First-principles data

## barium strontium calcium oxide (Ba3SrCa2O6) in P-62m, #189
LAK results
remark: doubtful: it includes the strain energy of another functional's geometry
energy relative to the composition-weighted average of BaSrO2 and BaCaO2 in their P-6m2 forms: 3.385 meV per atom